zincblende cadmium(II) selenide (F-43m), -2% biaxial strain in the (110) plane | HSE06 (remark: without LO-TO splitting) | ω_max(Γ): 169 cm^-1; vs observed: unstrained CdSe (zincblende, F-43m): zone-centre TO phonon = 169 cm⁻¹ (300 K)
Au2HgSiTe4 (I-42m) | optB88-vdW (remark: without LO-TO splitting) | ω_max(Γ): 313 cm^-1
RbYSe2 (R-3m), on the lattice of RbScSe2 | MS2 | theoretical direct band gap: 2.718 eV
Ge5Si3 (R3m), +1.2% uniaxial strain along [11-20] | HSE06 | strain averaged over the two transverse directions: -0.224 %
CoFI (P21/m) | PBEsol+SOC | density of states within about 0.2 eV of the Fermi energy: 0.917 states/eV per atom | highest spin moment of any atom: 2.454 μB | largest absolute orbital contribution to an atom's magnetic moment: 0.201 μB
BiCa2O6Sb (R-3) | PBEsol (remark: doubtful) | hole effective mass (harmonic mean over directions): 2.011 mₑ
SrLiIn4Pd2 (Immm) | PET-OMat-S (machine-learned potential) | average volume per atom: 23.0 Å³ per atom
GaAlSb2 (gallium aluminum antimonide) (P3m1) | PET-OMAD-S+D3(BJ) (machine-learned potential) | average volume per atom: 27.8 Å³ per atom
AsGa2Sb (R-3m) | r2SCAN | average volume per atom: 21.2 Å³ per atom
Y3GaO (yttrium gallium oxide) (Pm-3m) | HISS | bulk modulus: 92 GPa
Cr3N (chromium nitride) (P6322), -3% biaxial strain in the (0001) plane | PET-OMat-S (machine-learned potential) | average volume per atom: 9.8 Å³ per atom
Na2N3I (P4/mbm) | PBEsol | elastic stiffness coefficient c33: 53.90 GPa | elastic stiffness coefficient c44: 2.79 GPa | Poisson's ratio (Hill): 0.362